Compound  System  Method  Remark  Quadrupole coupling C_Q of ¹¹⁵In [MHz]  Field-gradient asymmetry η
amorphous InGaZnO4 of low density (5.53 g/cm³)  In atom (bonded to 6 O; 3.80 Å from the defect) at an O vacancy holding one H (charge -1; as H on metal; the missing O was bonded to 3 In and 1 Ga; nearest metals Ga at 1.9 Å, In at 2.6 Å, In at 2.7 Å, In at 3.1 Å and Ga at 3.2 Å)  r2SCAN  such values missed their lab check, which had only other elements; a learned potential made the glass; metals trap two of the electrons, and in HSE06 such forms are almost never as stable as charge +1; includes a lasting rearrangement of the glass  185  0.30